Calculated properties

CaI2, sheet by HSE06@PBE -> calculated E$_{g}$^dir 5.794 eV
orthorhombic ordered GeS$_{0.5}$Se$_{0.5}$ (space group Pmn2$_{1}$, no. 31) by revTPSS -> electron band mass 0.59 mₑ
SnSi2 (space group P6/mmm) by SCAN -> DOS near E$_{F}$ (about ±0.2 eV) 0.538 states/eV per atom, mean carrier speed at the Fermi energy 11.44 10⁵ m/s
MoTe2, sheet, +1.6% uniaxial strain in its plane, at right angles to a shortest lattice vector, other dimensions held by r2SCAN -> calculated E$_{g}$^dir 1.065 eV
orthorhombic GeS (space group Pnma), -2.4% biaxial strain in the (100) plane by rev-vdW-DF2 -> longest Ge bond length in the first coordination shell 2.469 Å, lattice strain Δd/d$_{0}$ of the (100) planes 0.802 %
stannite Cu$_{2}$CdSiTe$_{4}$ (space group I-42m, no. 121) by rSCAN -> calculated energy band gap 0.72 eV
orthorhombic FeCo$_{2}$Pt (space group Pmm2, no. 25), uniaxial strain ε = +1.6% along [010] by AM05 -> DOS near E$_{F}$ (about ±0.2 eV) 0.932 states/eV per atom, spin polarization ratio near the Fermi energy -57.00 %, maximum spin magnetic moment on a single atom 2.744 μ_B
trigonal ordered In$_{0.5}$Ga$_{0.5}$P$_{0.5}$Sb$_{0.5}$ (space group P3m1, no. 156), (0001) biaxial strain, ε = +1.2% by PBE -> atomic volume 28.7 Å³ per atom
trigonal calcium nitride fluoride (space group P-3m1, no. 164) by PBEsol (remark: doubtful) -> m$_{h}$* (harmonic average over directions) 1.247 mₑ
tetragonal ordered W$_{0.5}$Mo$_{0.5}$O$_{3}$ (space group P4mm, no. 99), pressurized to 6 GPa by MACE-MPA-0 (machine-learned potential) -> minimum optical phonon frequency ω$_{min}$ at the Γ point (imaginary modes negative) -97.76 cm^-1
CuInSSe (space group Pmm2) by MACE-MPA-0 (machine-learned potential) -> formation enthalpy -0.47 eV/atom
hexagonal HfCrAlC (space group P6$_{3}$mc, no. 186) by PET-OMat-S (machine-learned potential) -> Hill-averaged shear modulus G$_{H}$ 104.6 GPa, Hill Young's modulus E$_{H}$ 252.0 GPa, c$_{11}$ 267.7 GPa, c$_{12}$ 69.54 GPa, c$_{13}$ 84.12 GPa, c$_{33}$ 270.2 GPa